r2SCAN+rVV10 gives C14H8MnN8 in C2/c an effective mass of electrons of 6.30 mₑ. r2SCAN+U gives SrMoF6 in P-1, no. 2 an energy above hull (E_hull) of 0.0 meV/atom and a theoretical density of 4.71 g/cm³. r²SCAN gives LiAg3F4 in Pmn21, no. 31 a calculated direct band gap of 1.03 eV. r²SCAN gives CaNiGe in P21/c, no. 14 a free-carrier plasma energy without interband screening of 2.53 eV, an unscreened plasma energy (minimum over polarisation directions) of 1.96 eV, a lowest volume plasmon energy Ep of 13.67 eV, a quasi-static Q_LSPR (−ε1/ε2) at 633 nm of 0.15, a solar absorptance at zero transmittance of 46 % and a luminous transmittance of a 10 nm thick film of 32 %. r²SCAN gives Tl3Zn2SnF9 in P-3m1, no. 164 an energy offset between the first and second valence bands of 1.43 eV. r2SCAN+U gives K2PbUBr8 in P2/m, no. 10 a local magnetic moment on U of 1.94 μB. r2SCAN+U gives KSr2PuO6 in P21/c, no. 14 a 3p-projected electron count per K site in the occupied bands of 6.0, an occupied K 3p band centre relative to the VBM of -11.58 eV, a 6d-projected electron count per Pu site in the occupied bands of 1.7, an occupied Pu 6d band centre relative to the VBM of -2.97 eV, a 5f-projected electron count per Pu site in the occupied bands of 4.7 and an occupied Pu 5f band centre relative to the VBM of -1.70 eV. r²SCAN gives Sc3MnGa3Si2 in P-62m, no. 189 a net magnetization of 0.0 Bohr magnetons per atom. HSE06 predicts that K2CrPN4 in I-4, no. 82 has a calculated direct band gap of 0.61 eV. r²SCAN gives CsNa2NbO4 in I-42m, no. 121 a mean atoms-in-molecules (AIM) charge on Cs of 0.83 e, a mean atoms-in-molecules (AIM) charge on Na of 0.88 e, a mean atoms-in-molecules (AIM) charge on Nb of 2.62 e and a mean atoms-in-molecules (AIM) charge on O of -1.30 e. r2SCAN+rVV10 shifted to the HSE06 gap predicts that Rb2GaAlSe4 in Fddd has a refractive index na at 589 nm of 2.23, an index of refraction along b at a wavelength of 589 nm of 2.12 and a refractive index nc at 589 nm of 2.12. r2SCAN + SOC predicts that TiV2Sb in P42/mmc, no. 131 has an anisotropy constant K of 0.13 MJ/m³ and an E_MCA of 0.026 meV per magnetic atom.